We ran r²SCAN+rVV10 on Pd_3/β-Si3N4(10-10), NH2 density 4.5 nm⁻², NH density 4.5 nm⁻² (unreacted on the surface) (remark: this method missed its lab check; may include a change of the surface itself; the flat form isn't level) and found that its E(heaped or upright) − E(flat-lying) is 0.02 eV. We ran DFT-PBEsol on zinc cluster containing 5 atoms, supported on tantalum(110) (unreacted on the surface) (remark: the same calculation in r2SCAN+rVV10 missed its lab check) and found that its E(heaped or upright) − E(flat-lying) is 0.58 eV. When Sb 2-mer on clean Ge(100) reconstructed p(2×2) with buckled dimers (unreacted on the surface) is calculated with r²SCAN+rVV10 (remark: this method missed its lab check), the E(heaped or upright) − E(flat-lying) is 2.76 eV.